{"compound": "Ta3TiC4", "space_group": "Cmmm", "system": "neutral Ta vacancy (site 1 of 2), 32-atom host supercell, chemical potentials taken from the elemental phases", "method": "DFT (PBEsol)", "formation energy [eV]": 5.27}
{"compound": "MgCdZnTe3", "space_group": "P3m1", "system": "neutral Cd-on-Te antisite (next to 3 Mg and 1 Zn), 24-atom cell, from the pure elements", "method": "DFT (PBE)", "formation energy [eV]": 3.74}
{"compound": "ordered Hg0.5Cd0.5Se0.5Te0.5", "space_group": "R3m", "system": "neutral Te-on-Se antisite defect, 28-atom host supercell, chemical potentials taken from the elemental phases", "method": "rVV10", "remark": "doubtful: it includes the strain energy of another functional's geometry", "formation energy [eV]": 0.18}
{"compound": "KLi2PS4", "space_group": "I-42m", "system": "neutral Li-on-P antisite defect, 32-atom host supercell, chemical potentials taken from the elemental phases", "method": "PET-OMat-S (machine-learned potential)", "formation energy [eV]": 2.51}